Y<sub>2</sub>Ni<sub>3</sub>Si<sub>5</sub> in Ibam by DFT-r2SCAN → average volume per atom 14.9 A^3/atom